First-principles data

With r2SCAN+rVV10, we obtain for CF3 adsorbed on Ru(0001), with a full layer of H in fcc hollows (coverage 0.99 per nm², intact) (remark: at best metastable, as a reacted form is lower in r2SCAN+rVV10) a shortest bond from adsorbate C to surface Ru of 2.14 Å and a largest change in C-F bond length on adsorption of 0.034 Å.
Calculations on a 5-layer stack of WS2 in AbA BcB CaC AbA CaC stacking (stacking notation starts at the bottom, capitals mark anions) with rev-vdW-DF2 (remark: not checked against measurements) yield a lattice constant (fixed at the lone layer's) of 3.170 Å, an interlayer binding energy (per interface) of 22.55 meV/Å², an electrostatic potential step (vacuum above minus below) of -122.3 mV and an out-of-plane 2D polarization (positive upward) of -1.083 pC/m.
With LAK on r2SCAN geometries, we obtain for a Ga atom (bonded to 4 O; 3.99 Å from the defect) at interstitial H (charge +1; as a hydroxyl; nearest metals Ga at 2.3 Å, Ga at 2.4 Å, Ga at 2.4 Å, Ga at 2.8 Å and Ga at 3.0 Å) in non-crystalline Ga<sub>2</sub>O<sub>3</sub> (remark: such values missed their lab check; a learned potential made the glass) a quadrupole coupling C_Q of ⁷¹Ga of -17.3 MHz.
Calculations on one impact of a neutral 5 eV H atom on clean Si(100)-p(2×2) with buckled dimers (incident perpendicular to a 0 K slab, targeted 0.1 Å from the uppermost Si atom, undeflected path passing 0.10 Å from a top Si atom and 1.82 Å from one 1.4 Å below the top, at the instant of peak force on the projectile) with RPBE on r2SCAN geometries (remark: not checked against measurements; one trajectory, not a mean) yield a potential energy (relative to the slab at rest and the projectile far away) of 5.05 eV.
With PBEsol, we obtain for erbium-doped wurtzite AlN (25% of cation sites) (zero stress, one Al<sub>36</sub>Er<sub>12</sub>N<sub>48</sub> special quasirandom structure (SQS)) a static permittivity perpendicular to c (at fixed strain) of 9.92 and a static permittivity along c (at fixed strain) of 12.68.
With r2SCAN, we obtain for B segregant at the N-terminated Ir(111)/TiN(111) coincidence interface (substituting for Ir 0.5 Å from the interface plane, one solute atom per 1.02 nm², matched at 16:13 surface cells, rotated by 13.9°, TiN strained by 0.8% and 0.8%) (remark: not checked against measurements; an idealized interface, with no sites tried inside the TiN; the solute relaxes over 1 Å off that site) a segregation energy from an interstitial site in bulk Ir (negative if bound) of -1.47 eV.
With PBEsol on rescaled r2SCAN geometries, we obtain for an unsupported nanowire of diameter 0.86 nm with its axis along [110], made of RhSi (P2<sub>1</sub>3) (30 atoms/cell, cell formula Rh<sub>15</sub>Si<sub>15</sub>) (remark: not checked against measurements) an excess energy over the bulk crystal (0 K) of 0.831 eV/atom and an excess energy per nominal surface area (0 K) of 2.24 J/m².
With r2SCAN on HSE06 geometries, we obtain for the Al<sub>Si</sub>–N<sub>O</sub> complex in low quartz (SiO<sub>2</sub>) (charge 0, spin 1, about C1 symmetry, nucleus: O with 2 Si at 1.59 to 1.63 Å, 2.72 Å from the atom with the most spin) a quadrupole coupling eQVzz/h of ¹⁷O of -4.82 MHz and a net spin on the atom (in its Voronoi cell) of 0.016 electrons.
With r2SCAN on HSE06 geometries, we obtain for Cu on C's site in C (Fd-3m) (charge -1, spin 1, about C2v symmetry, nucleus: C with 4 C at 1.53 to 1.55 Å, 3.86 Å from the atom with the most spin, mean of 4 alike) (remark: in a test radical the isotropic part was over 25% off the all-electron value) an isotropic ¹³C hyperfine coupling a of 9.40 MHz and an axial ¹³C hyperfine coupling b (A∥ = a + 2b) of 1.21 MHz.
With PBEsol + transition-state theory with r2SCAN vibrations, we obtain for the silicon vacancy defect at the (010)-oriented surface of CrB-type YSi terminated by yttrium atoms (most stable bulk-truncated termination) (remark: the same calculation in r2SCAN missed its lab check on pure metals' adatoms; uses lower magnetic states in which it wasn't relaxed; this ideal face wouldn't be stable in equilibrium) a log10 of the defect's own diffusion coefficient in cm²/s at 300 °C (along [001]) of -25.4, a log10 of the surface mass-transport diffusivity δD in cm³/s at 100 °C (along [001], stoichiometric crystal) of -71.1, a log10 of the surface mass-transport diffusivity δD in cm³/s at 300 °C (along [001], stoichiometric crystal) of -49.1 and a log10 of the surface mass-transport diffusivity δD in cm³/s at 400 °C (along [001], stoichiometric crystal) of -43.0.
With optB88-vdW//rev-vdW-DF2, we obtain for AlH2(CH3) adsorbed on Al-terminated γ-TiAl(110) (remark: the same calculation in rev-vdW-DF2 missed its lab check) an adsorption energy (negative if bound) of -1.94 eV and a formation energy (against Al(s), CH4(g) and H2(g)) of -0.54 eV.
With HSE06, we obtain for the Vac<sub>O</sub>–H<sub>i</sub> complex in baddeleyite-type HfO<sub>2</sub> (charge -2, spin 1/2, on the O site with 4 Hf at a mean 2.20 Å, about C1 symmetry, nucleus: Hf with 1 H at 1.96 Å and 6 O at 2.10 to 2.31 Å, 3.22 Å from the atom with the most spin) a net spin on the atom (in its Voronoi cell) of 0.151 electrons, a net s spin on the atom (in its PAW sphere) of 0.001 electrons, a net p spin on the atom (in its PAW sphere) of 0.003 electrons and a net d spin on the atom (in its PAW sphere) of 0.103 electrons.
With r2SCAN-D4//PBE0-D3(BJ), we obtain for the gas-phase reaction Se(NMe2)2 → Se(NMe2) + NMe2 (remark: not checked against measurements) a bond dissociation enthalpy at 298 K of 154.6 kJ/mol.
With optB88-vdW on rev-vdW-DF2 geometries, we obtain for an ordered monolayer of the carboxylic acid C13H26O2 (R-COOH → RCOO* + H*, R = dodecyl, H* on a surface anion) on bare Cu<sub>2</sub>O(111) surface (remark: this kind of calculation missed its lab check; a non-stoichiometric surface may be more stable; at one density or more, not every molecule is bonded to the surface; at one density or more, protons moved, so the layer isn't quite the equation's product; at one density or more, includes a rearrangement of the surface) a packing density with the lowest energy per molecule (out of 3.23 and 4.84) of 3.23 molecules/nm².
With HSE06, we obtain for wz-AlN:Mg,Hf with 16.7% Mg and 16.7% Hf as percentages of all cation sites (fully relaxed, single Al<sub>32</sub>Mg<sub>8</sub>Hf<sub>8</sub>N<sub>48</sub> SQS, single domain) (remark: not checked against measurements) an elastic constant C11 of 312 GPa, an elastic constant C12 of 139 GPa, an elastic constant C13 of 122 GPa, an elastic constant C33 of 228 GPa and an elastic constant C44 of 102 GPa.
Calculations on δ-MoN (P6<sub>3</sub>mc) with rev-vdW-DF2 yield a shortest Mo-Mo distance of 2.669 Å, a shortest Mo-N distance of 2.131 Å and a shortest N-N distance of 2.863 Å.
With r2SCAN, we obtain for the Σ29 (520)[001] symmetric tilt grain boundary in bcc W (remark: not checked against measurements) a work of separation of 5.30 J/m².
Calculations on a Ga atom (bonded to 4 O at 1.81 to 1.88 Å) in amorphous indium-gallium oxide (3:1 In:Ga) (melt-quench model no. 2, without defects) with r2SCAN (remark: such values missed their lab check; a learned potential made the glass) yield a quadrupole coupling C_Q of ⁷¹Ga of 18.3 MHz and a field-gradient asymmetry η of 0.24.
With r2SCAN, we obtain for Ti<sub>Si</sub> in β-Si<sub>3</sub>N<sub>4</sub> a Bader charge of the Ti atom (defect charge 0) of 2.09 e and a Bader charge of the Ti atom (defect charge -1) of 1.83 e.
With r2SCAN + SOC, we obtain for BaCu<sub>2</sub>Sb<sub>2</sub> (P4/nmm) (r2SCAN-relaxed structure) a mean Fermi velocity of 7.77 ×10⁵ m/s.
Calculations on Cl<sub>i</sub> in rutile MgF<sub>2</sub> with DD-RSH-CAM yield a distance from the Cl atom to its nearest neighbour, F (charge +1) of 1.73 Å and a distance from the Cl atom to its nearest neighbour, Mg (charge -1) of 2.32 Å.
With r2SCAN, we obtain for an O atom (bonded to 2 In, 1 Ga and 1 Zn; 3.54 Å from the defect) at interstitial H (charge -1; as H on metal; nearest metals Ga at 1.7 Å, Zn at 1.7 Å, Zn at 2.8 Å, Ga at 3.1 Å and Zn at 3.2 Å) in non-crystalline InGaZnO<sub>4</sub> (remark: such values missed their lab check; a learned potential made the glass; usually not the lowest form at this charge) a quadrupole coupling C_Q of ¹⁷O of 3.01 MHz and a field-gradient asymmetry η of 0.79.
With rev-vdW-DF2, we obtain for SiCl4 adsorbed on bare Nb(110) (coverage 0.81 per nm², intact) (remark: at best metastable, as a reacted form is lower in r2SCAN+rVV10) a shortest bond from adsorbate Cl to surface Nb of 2.88 Å.
With r2SCAN, we obtain for Cl substituting for Al at the Σ3 (112)[1-10] symmetric tilt grain boundary in CsCl-type RuAl (2.29 solute atoms/nm²) a shortest Cl-Ru distance of 2.32 Å, a shortest Cl-Al distance of 2.83 Å, a Bader charge of the Cl solute of -0.56 e and an expansion normal to the boundary, relative to the clean one of 0.04 Å.